Q: What does r2SCAN give for TmMg2 (P63/mmc)?
A: The shear modulus is 29 GPa and the Young's modulus is 72 GPa.

Q: What does r2SCAN give for rhombohedral La2SeS (No. 166)?
A: The shear modulus is 39 GPa and the Young's modulus is 99 GPa.

Q: What does r2SCAN give for orthorhombic TaNbB2 (No. 38)?
A: The shear modulus is 220 GPa and the Young's modulus is 525 GPa.

Q: What does r2SCAN give for monoclinic Zr2CuAs (No. 11)?
A: The shear modulus is 82 GPa and the Young's modulus is 205 GPa.

Q: What does r2SCAN give for trigonal Ni13Pt11 (No. 164)?
A: The shear modulus is 98 GPa and the Young's modulus is 255 GPa.

Q: What does r2SCAN give for rhombohedral Th13N14 (No. 166)?
A: The shear modulus is 79 GPa and the Young's modulus is 205 GPa.

Task: estimate the r2SCAN result for monoclinic MnAl2O5 (No. 9).
Answer: shear modulus 137 GPa and Young's modulus 344 GPa

Task: estimate the r2SCAN result for rhombohedral Ti2MoTe2S4 (No. 166).
Answer: shear modulus 21 GPa and Young's modulus 52 GPa

Q: What does r2SCAN give for Ti3AlC2 (P63/mmc)?
A: The shear modulus is 139 GPa and the Young's modulus is 326 GPa.
Experimentally, it has a shear modulus of 124 GPa and a Young's modulus of 289 GPa (MAX phase).

Task: estimate the r²SCAN+rVV10 result for monoclinic Er11Ni8Bi11 (No. 5).
Answer: shear modulus 50 GPa and Young's modulus 126 GPa

Task: estimate the r2SCAN result for MnFeSi2N4 (Pc).
Answer: shear modulus 97 GPa and Young's modulus 249 GPa

Task: estimate the r2SCAN result for Sc2Nb2C3 (R-3m).
Answer: shear modulus 97 GPa and Young's modulus 242 GPa